{"formula": "RuNi3CuAl5", "sg": "P4mm", "case": "+1.2% shear strain between [100] and [001]", "xc": "MACE-MPA-0 (machine-learned potential)", "elastic strain energy [meV per atom]": 0.580, "shearing stress (τ) [GPa]": 1.230}
{"formula": "rock-salt TiN", "case": "[110], [001] shear strain component = +1.8%", "xc": "MEAM (force field)", "elastic strain energy [meV per atom]": 1.459, "shearing stress (τ) [GPa]": 2.724}